DFT results

When LaCo3B4O12 (R32) (ε_biax = +1% in the (0001) plane) is calculated with hybrid DFT (HSE06), the calculated E_g (direct) is 3.848 eV.